Calculated properties

BiSnIn [F-43m, #216], Hg replacing In, sublattice concentration 1/8 | PBEsol | substitutional energy: -0.1 eV
triclinic bismuth tantalate, Pt replacing Bi (site 2 of 2), sublattice concentration 1/4 | MACE-MPA-0 (machine-learned potential) | substitutional energy: 3.6 eV
calcium thioaluminate [I422, #97], K replacing Ca, sublattice concentration 1/4 | BLYP | substitutional energy: 2.7 eV
Pd3Se4 [I41/amd], Cl substituting for Se, 1 in 16 | HSE06 | substitutional energy: 0.2 eV
ordered Hf0.875Ti0.125C [P4/mmm, #123], B replacing C (site 1 of 4), sublattice concentration 1/16 | PET-MAD-S 1.6 (machine-learned potential) | substitutional energy: 1.5 eV
Ti3Hf2C4 [C2/m, #12], O replacing C (next to 1 Hf and 5 Ti), sublattice concentration 1/12 | HSE06 | substitutional energy: -3.5 eV
SC16 gallium arsenide, Bi replacing As, sublattice concentration 1/16 | PBEsol | substitutional energy: 0.9 eV
Al6Ge5 [R-3c, #167], Ni replacing Al, sublattice concentration 1/24 | SOGGA11 (remark: doubtful: it includes the strain energy of another functional's geometry) | substitutional energy: 1.0 eV
LaSc2Ga2 [I4/mmm], Ta substituting for Sc, 1 in 10 | r²SCAN | substitutional energy: 1.2 eV
Ga2Al2PAs3 [Fmm2], Si substituting for As (site 1 of 2), 1 in 12 | MACE-MPA-0+D3(BJ) (machine-learned potential) | substitutional energy: 1.5 eV
ZnAg4La [F-43m, #216], Sr replacing La, sublattice concentration 1/4 | MACE-MPA-0 (machine-learned potential) | substitutional energy: 0.2 eV
Rh2IrW [Amm2, #38], Mo replacing W (site 2 of 2), sublattice concentration 1/8 | HSE06 | substitutional energy: 0.2 eV
Ba2HgSbBi [Cmc21], S substituting for Sb, 1 in 6 | PET-OMat-S (machine-learned potential) | substitutional energy: -1.4 eV
orthorhombic silicon diselenide, Mn replacing Si, sublattice concentration 1/12 | HSE06+D3(BJ) (remark: doubtful: it includes the strain energy of another functional's geometry) | substitutional energy: 1.0 eV
2H-niobium disulfide, As replacing S, sublattice concentration 1/16 | MS-B86bl (remark: doubtful: it includes the strain energy of another functional's geometry) | substitutional energy: 1.7 eV
Ga2In2P3Sb [P3m1, #156], Si replacing P (site 1 of 3), sublattice concentration 1/12 | r²SCAN (remark: doubtful) | substitutional energy: 1.4 eV